{"formula": "PbCdSn2Te4", "sg": "P2/m", "case": "-1.6% uniaxial strain along [001]", "xc": "DFT-r2SCAN", "a-axis length [Å]": 7.786, "b-axis lattice constant [Å]": 4.512, "lattice parameter c [Å]": 7.663, "ρ [g/cm³]": 6.986, "average nearest-neighbor distance [Å]": 3.131, "shortest Te nearest-neighbour distance [Å]": 3.092}
{"formula": "Ba2LaTaO6", "sg": "R-3", "case": "-2% biaxial strain in the (0001) plane", "xc": "DFT-r2SCAN", "V/N [Å3/atom]": 15.9}
{"formula": "HfVZn intermetallic", "sg": "P4/nmm", "xc": "DFT-r2SCAN", "E_f [eV per atom]": -0.04}
{"formula": "MgLaSn", "sg": "I4/mmm", "xc": "DFT-r2SCAN", "V/N [Å3/atom]": 28.9}